crystal; symmetry; method; result
monoclinic Bi2MnScO6; C2/c, monoclinic; DFT-HSE06; ΔHf -1.93 eV atom⁻¹
tetragonal Cd2GeSiP4; I-4, tetragonal; r2SCAN+rVV10; calculated VBM–CBM gap 1.61 eV